W(110)/TiN(001)/W(110) stack (bcc W, 2 atomic planes of rocksalt TiN), stack listed bottom to top, 15:12:15 surface unit cells, maximum strain 2.2%, twist between close-packed rows of successive crystals 8° then 8° | r2SCAN meta-GGA (remark: an idealized interface) | electrons lost per unit area by the lower W (Bader analysis, negative if gained): 0.8 e/nm² | net sheet charge density of the TiN (Bader partitioning): -1.7 e/nm² | upper tungsten net Bader charge per unit area: 0.8 e/nm²
W/TaN/W via interface, bcc W(110) on both sides, with 11 atomic planes of Ta-terminated rock-salt TaN(111), stack listed bottom to top, 6:5:6 surface unit cells, maximum strain 1.3%, twist between close-packed rows of successive crystals 19° then 19° | r2SCAN meta-GGA (remark: an idealized interface) | electrons lost per unit area by the lower W (Bader analysis, negative if gained): -2.5 e/nm² | net sheet charge density of the TaN (Bader partitioning): 5.0 e/nm² | upper tungsten net Bader charge per unit area: -2.5 e/nm²
bcc W(110) / L12 Al3Sc(111) junction, layers bottom-up, 12:3 surface cells, max. strain 2.6%, close-packed directions parallel | r2SCAN meta-GGA (remark: an idealized interface) | electrons lost per unit area by the lower W (Bader analysis, negative if gained): -7.3 e/nm² | upper-Al₃Sc net Bader charge per unit area: 7.3 e/nm²
W/Ta(2 ML)/W heterostructure with all layers bcc (110), bottom layer first, strain at most 2.7%, close-packed rows parallel | r2SCAN meta-GGA (remark: an idealized interface) | electrons lost per unit area by the lower W (Bader analysis, negative if gained): -3.1 e/nm² | Bader charge per area on the Ta (positive = electron loss): 6.3 e/nm² | upper tungsten net Bader charge per unit area: -3.1 e/nm²
the bcc W(110) / 1 atomic plane of hcp Ti(0001) / bcc W(110) junction, listed from the bottom up, matched at 15:14:15 surface cells, strained by up to 1.3%, close-packed rows parallel | r2SCAN meta-GGA (remark: an idealized interface; a layer is distorted or partly rebuilt) | electrons lost per unit area by the lower W (Bader analysis, negative if gained): -6.8 e/nm² | Bader charge per area on the Ti (positive = electron loss): 13.7 e/nm² | upper tungsten net Bader charge per unit area: -6.8 e/nm²
bcc W(110) / 7 atomic planes of N-terminated rock-salt TiN(111) / fcc Cu(111) junction, stack listed bottom to top, 10:9:12 surface unit cells, maximum strain 2.2%, twist between close-packed rows of successive crystals 0° then 29° | r2SCAN meta-GGA (remark: an idealized interface) | electrons lost per unit area by the lower W (Bader analysis, negative if gained): 10.9 e/nm² | net sheet charge density of the TiN (Bader partitioning): -15.3 e/nm² | upper copper net Bader charge per unit area: 4.4 e/nm²